Formula & Space group & Case & Theory & Calculated band gap [eV] \\
\hline
orthorhombic MnCo$_{5}$Tl$_{6}$ & Cmmm & +2% equibiaxial strain in (001) & DFT (r2SCAN) & 0.00 \\